{"compound": "4H-CSi", "system": "beryllium-for-silicon substitution complexed with an oxygen interstitial (Be_Si–O_i), 4H polytype, charge -2, Cs symmetry, atom: the defect's O, with 1 C, 1 Be and 1 Si as neighbours", "method": "DFT-r2SCAN", "on-site force constant along the stiffest axis (all other atoms fixed) [eV/Å²]": 47.3, "middle eigenvalue of the on-site force-constant matrix with all other atoms held fixed [eV/Å²]": 18.1, "lowest eigenvalue of the single-atom Hessian (all other atoms frozen) [eV/Å²]": 4.33}